Computed values

Crystal  System  Theory  Result
transition state of the gas-phase reaction MoO2(acac)2 + SiH3NHSiH3 → MoO2(N(SiH3)2)(acac) + Hacac  singlet path; second reactant: a molecular model of an imide bridge; surface modeled: silicon nitride; Hacac: acetylacetone (enol), acac: acetylacetonate  ωB97X-V  length of the developing hydrogen–oxygen bond 1.17 Å; Mayer bond order of the incipient H···O bond 0.58
the product complex of the gas-phase protolysis Ru(acac)2(CO)2 + HCl → Ru(acac)Cl(CO)2 + Hacac  singlet; Hacac: acetylacetone (enol), acac: acetylacetonate  ωB97X-D3(BJ)  distance between the H and O atoms that become bonded in the reaction 1.00 Å; H-O Mayer bond order (bond formed by the reaction) 0.90
the transition state of the gas-phase protolysis Si(OCH3)4 + CH3SH → Si(OCH3)3(SCH3) + CH3OH  singlet path  ωB97X-D3(BJ)  length of the developing hydrogen–oxygen bond 1.08 Å; Mayer bond order of the incipient H···O bond 0.59
saddle point for the gas-phase SiH3OCH3 + H2 → SiH4 + CH3OH protonolysis reaction  singlet PES  ωB97X-D3(BJ)  length of the developing hydrogen–oxygen bond 1.11 Å; Mayer bond order of the incipient H···O bond 0.54
reactant complex of the gas-phase protolysis MoO2(acac)2 + HCl → MoO2(acac)Cl + Hacac  singlet; Hacac: acetylacetone (enol), acac: acetylacetonate  ωB97X-D3(BJ)  distance between the H and O atoms that become bonded in the reaction 2.84 Å; H-O Mayer bond order (bond formed by the reaction) 0.00
intermediate of the gas-phase protolysis Ir(hfac)(CO)2 + N2H4 → Ir(NH2NH)(CO)2 + Hhfac  singlet, whose only reacting bonds are the old H-N and the new Ir-N; Hhfac: hexafluoroacetylacetone (enol), hfac: hexafluoroacetylacetonate  ωB97X-D3(BJ)  distance between the H and O atoms that become bonded in the reaction 1.54 Å; H-O Mayer bond order (bond formed by the reaction) 0.21
reactant-side complex (gas-phase protolysis, Hf(CH3O)(NH2)3 + NH3 → Hf(NH2)4 + CH3OH)  singlet state  ωB97X-D3(BJ)  distance between the H and O atoms that become bonded in the reaction 3.05 Å; H-O Mayer bond order (bond formed by the reaction) 0.00
reactant complex of the gas-phase protonolysis Pt(acac)2 + (CH3)2NNH2 → Pt(CH3N(CH3)NH)(acac) + Hacac  singlet; Hacac: acetylacetone (enol), acac: acetylacetonate  ωB97X-D3(BJ)  distance between the H and O atoms that become bonded in the reaction 2.18 Å; H-O Mayer bond order (bond formed by the reaction) 0.00